Computed values

PBEsol+DMFT run on CoTa4P (space group P4/mcc), (101) surface, film 5.7 angstroms in thickness finished: maximum long-time d-shell magnetic moment in the paramagnetic phase = 0.136 Bohr magnetons, maximum equal-time d-shell moment = 1.456 Bohr magnetons, quasiparticle mass enhancement 1/Z = 1.058
PBEsol+DMFT run on AlPt2Co (space group P4/mmm), Al(Pt) (q = 0), 32-atom simulation cell finished: maximum long-time d-shell magnetic moment in the paramagnetic phase = 1.166 Bohr magnetons, maximum equal-time d-shell moment = 1.696 Bohr magnetons
PBEsol+DMFT run on Ba3FeN3 (space group P63/m) finished: maximum long-time d-shell magnetic moment in the paramagnetic phase = 1.953 Bohr magnetons, maximum equal-time d-shell moment = 2.378 Bohr magnetons
PBEsol+DMFT run on NiV2O6 (space group Amm2), (010) surface, 8.0 Å film finished: maximum long-time d-shell magnetic moment in the paramagnetic phase = 1.892 Bohr magnetons, maximum equal-time d-shell moment = 1.931 Bohr magnetons
PBEsol+DMFT run on RuMnLaC2 (space group I-4m2), V(Ru) (q = 0), 25-atom simulation cell finished: maximum long-time d-shell magnetic moment in the paramagnetic phase = 1.245 Bohr magnetons, maximum equal-time d-shell moment = 2.291 Bohr magnetons
PBEsol+DMFT run on Cu3Au-type InNi3 finished: maximum long-time d-shell magnetic moment in the paramagnetic phase = 0.192 Bohr magnetons, maximum equal-time d-shell moment = 0.998 Bohr magnetons, quasiparticle mass enhancement 1/Z = 1.852
PBEsol+DMFT run on Ru2SrO6 (space group P-31m), C(O), doped with 16.7% carbon finished: maximum long-time d-shell magnetic moment in the paramagnetic phase = 0.516 Bohr magnetons, maximum equal-time d-shell moment = 1.721 Bohr magnetons
PBEsol+DMFT run on SnGa2Mn2 (space group P-3m1) finished: maximum long-time d-shell magnetic moment in the paramagnetic phase = 2.223 Bohr magnetons, maximum equal-time d-shell moment = 2.766 Bohr magnetons
PBEsol+DMFT run on Rb2TiF5 (space group Immm) finished: maximum long-time d-shell magnetic moment in the paramagnetic phase = 0.981 Bohr magnetons, maximum equal-time d-shell moment = 1.212 Bohr magnetons
PBEsol+DMFT run on NiPdFe (space group I4mm), (100) surface, film 5.2 angstroms in thickness finished: maximum long-time d-shell magnetic moment in the paramagnetic phase = 2.801 Bohr magnetons, maximum equal-time d-shell moment = 2.920 Bohr magnetons
PBEsol+DMFT run on AlCrTi4C2 (space group P-6m2) finished: maximum long-time d-shell magnetic moment in the paramagnetic phase = 2.862 Bohr magnetons, maximum equal-time d-shell moment = 3.353 Bohr magnetons
PBEsol+DMFT run on Pt4CoFe3 (space group P4/mmm), (110) surface, film 5.7 angstroms in thickness finished: maximum long-time d-shell magnetic moment in the paramagnetic phase = 2.950 Bohr magnetons, maximum equal-time d-shell moment = 3.068 Bohr magnetons
PBEsol+DMFT run on TaTi3CrC5 (space group R3m) finished: maximum long-time d-shell magnetic moment in the paramagnetic phase = 1.061 Bohr magnetons, maximum equal-time d-shell moment = 2.122 Bohr magnetons
PBEsol+DMFT run on Ti3VC2 (space group P63/mmc), W substituting for V, 1 in 8 finished: maximum long-time d-shell magnetic moment in the paramagnetic phase = 1.322 Bohr magnetons, maximum equal-time d-shell moment = 2.444 Bohr magnetons
PBEsol+DMFT run on CsCl-type PdMn, Si(Pd), 1 out of 16 finished: maximum long-time d-shell magnetic moment in the paramagnetic phase = 3.970 Bohr magnetons, maximum equal-time d-shell moment = 4.048 Bohr magnetons
PBEsol+DMFT run on AgAuMn (space group I4mm), (100) surface, film 5.0 angstroms in thickness finished: maximum long-time d-shell magnetic moment in the paramagnetic phase = 3.981 Bohr magnetons, maximum equal-time d-shell moment = 4.030 Bohr magnetons